Calculated properties

Calculations on La incorporated on the Sr sublattice (La_{Sr}) in CCsFO3Sr (space group Amm2, orthorhombic) (1 of 4 replaced) with r2SCAN yield a lattice constant a of 4.999 Å, a lattice constant b of 5.367 Å, a lattice constant c of 9.299 Å, a mean distance from the doped site to its 8 nearest neighbours of 2.586 Å and a change in volume per atom of 0.949 %.
Calculations on W incorporated on the Zr sublattice (W_{Zr}) in BIr6Zr2 (space group P4/mmm, tetragonal) (1 of 8 replaced) with r2SCAN yield a lattice constant a of 4.072 Å, a lattice constant c of 7.958 Å, a mean distance from the doped site to its 12 nearest neighbours of 2.785 Å and a change in volume per atom of -0.563 %.
With r2SCAN, we obtain for Zr incorporated on the Ti sublattice (Zr_{Ti}) in ordered Hf0.5Ti0.5Ir2Zn (space group P4/mmm, tetragonal) (1 of 4 replaced) a lattice constant a of 4.384 Å, a lattice constant c of 6.213 Å, a mean distance from the doped site to its 8 nearest neighbours of 2.716 Å and a change in volume per atom of 1.350 %.
Calculations on Pb substituting for In (next to 4 N) in In3AlN3P (space group P3m1) (1 in 12) with r2SCAN yield a lattice constant a of 3.569 Å, a lattice constant c of 12.07 Å, a mean distance from the doped site to its 4 nearest neighbours of 2.320 Å and a change in volume per atom of 1.575 %.